Calculated properties

In-Ga-Zn oxide (amorphous, 2:1:1 metal atomic ratio), O atom (neighbours Ga at 1.85 Å (which has 4 O), Zn at 1.99 Å (4 O), In at 2.12 Å (6 O), In at 2.33 Å (5 O)), defect-free, melt-quenched sample 5, broadened by 1 eV, energy scale aligned to the experimental peak of ZnO | r2SCAN with half a core hole (remark: such values missed their lab check; a learned potential made the glass) | onset of the O K-edge absorption (where the cross-section reaches 0.25 Mb): 532.59 eV | centroid of the O K-edge absorption (over 528 to 548 eV): 539.08 eV | peak energy of the O K-edge absorption (1st of 2 peaks): 534.5 eV | peak energy of the O K-edge absorption (2nd of 2 peaks): 538.3 eV
a-GaZnO (Ga:Zn = 1:2), O atom (neighbours Ga at 1.79 Å (which has 4 O), Zn at 1.93 Å (4 O), Zn at 1.97 Å (4 O)), defect-free, melt-quenched sample 3, broadened by 1 eV, energy scale aligned to the experimental peak of ZnO | r2SCAN with half a core hole (remark: such values missed their lab check; a learned potential made the glass) | onset of the O K-edge absorption (where the cross-section reaches 0.25 Mb): 532.26 eV | centroid of the O K-edge absorption (over 528 to 548 eV): 538.82 eV | peak energy of the O K-edge absorption (the only peak): 537.0 eV
amorphous In-Zn oxide (In:Zn = 2:1), O atom (neighbours In at 2.04 Å (which has 5 O), In at 2.10 Å (5 O), In at 2.10 Å (5 O); 3.03 Å from the defect) at an O vacancy (charge +2; the missing O was bonded to 4 In and 1 Zn; nearest metals Zn at 2.3 Å, In at 2.4 Å, In at 2.4 Å, In at 2.5 Å and In at 2.8 Å), 1 eV broadening, energy scale calibrated to ZnO's measured peak | r2SCAN with a full core hole (remark: such values missed their lab check; a learned potential made the glass; includes a lasting rearrangement of the glass) | onset of the O K-edge absorption (where the cross-section reaches 0.25 Mb): 531.04 eV | centroid of the O K-edge absorption (over 528 to 548 eV): 538.50 eV | peak energy of the O K-edge absorption (1st of 4 peaks): 532.5 eV | peak energy of the O K-edge absorption (2nd of 4 peaks): 537.7 eV | peak energy of the O K-edge absorption (3rd of 4 peaks): 541.0 eV | peak energy of the O K-edge absorption (4th of 4 peaks): 545.3 eV